First-principles data

With RPBE-D3//r²SCAN+rVV10, we obtain for F<sub>2</sub> adsorbed on OH-terminated 4H-SiC(0001), with one OH on each top Si atom (adsorbed without dissociation, 1.02/nm²) (remark: not checked against measurements; an idealized termination; at best metastable, as a reacted form is lower in r2SCAN+rVV10) an E<sub>slab</sub>+ads − E<sub>slab</sub> − E<sub>ads</sub>,free of -0.12 eV.
With r²SCAN + SOC + Boltzmann transport with a constant relaxation time, we obtain for D019 MoIr<sub>3</sub> (structure optimized with r2SCAN) (remark: the same calculation in r2SCAN missed its lab check on Hall coefficients for a constant mean free path; a component's sign depends on the scattering that is assumed) an ordinary low-field Hall coefficient R<sub>H</sub> for B ∥ a at 295 K (negative for electrons) of 1.61 ×10⁻¹⁰ m³/C, a 295 K low-field ordinary Hall coefficient (B along c, electrons negative, holes positive) of 4.00 ×10⁻¹⁰ m³/C and an orientationally averaged weak-field ordinary Hall coefficient at 295 K of 2.41 ×10⁻¹⁰ m³/C.